compound	symmetry	system	method	remark	result	experiment
ordered Mg0.5Zn0.5O	P4/nmm, No. 129	(1 0 0) face, slab thickness = 7.5 Å	HSE06 hybrid DFT	-	computed bandgap 2.11 eV	Mg0.5Zn0.5O (alloy): band gap 4.5 eV (film, metastable solid solution)
Sc6RuTe2	P-62m, No. 189	-	r2SCAN+rVV10	-	near-Fermi-level density of states (DOS, window half-width ≈ 0.4 eV) 0.897 states/eV per atom	-
Ta3Rh	Pm-3n, No. 223	neutral Va_Rh, 32-atom host supercell, Rh-rich regime	GGA-PBEsol	-	formation energy E_f 5.21 eV	-
FrZnI3	Cmc21	-	mBEEF	doubtful: it includes the strain energy of another functional's geometry	E_f -1.22 eV atom⁻¹	-
NaLiBe2As2	P-3m1	neutral Be interstitial, 54-atom cell, from the pure elements	r2SCAN+D3(BJ)	-	formation energy E_f 3.20 eV	-
Heusler MnCo2Si	Fm-3m, No. 225	Au_Si, 12.5% Au-doped	r2SCAN meta-GGA	-	near-Fermi-level density of states (DOS, window half-width ≈ 0.4 eV) 0.427 states/eV per atom; electron spin polarization in an energy window around EF 17.40 %; total spin magnetic moment of the cell 41.22 μ_B; maximum site-projected spin moment 3.304 μ_B	-
alpha-TiCl3	R-3	-	rev-vdW-DF2	-	net magnetic moment μ 0.25 Bohr magnetons per atom	-
YCuAs2	I4/mmm, No. 139	(1 0 0) face, slab thickness = 9.6 Å	HISS	-	work function 4.53 eV	-
Sn2Te3	R-3m, No. 166	two-dimensional (2D) nanosheet, 3-layer-thick film	r2SCAN+rVV10	-	work function 4.93 eV	-
ZrTi2Se6	-	neutral Va_Se (next to 1 Ti and 2 Zr) in a sheet, 27-atom simulation cell	HSE06 hybrid DFT	-	conduction band minimum below the vacuum level 4.96 eV	-
Ba2LaAg6	P6/mmm, No. 191	(10-10) face, slab thickness = 21.6 Å	r2SCAN+SOC	doubtful: it includes the strain energy of another functional's geometry	specific surface energy 0.70 J m-2	-
Nb3Te4	P63/m, No. 176	In_Nb, on 1 of 18 sublattice sites	r2SCAN meta-GGA	-	lattice constant a 10.86 Å; unit cell dimension c 3.726 Å; ⟨dNN⟩ (dopant site, 8-fold coordination) 3.079 Å; volume change per atom 2.423 %	-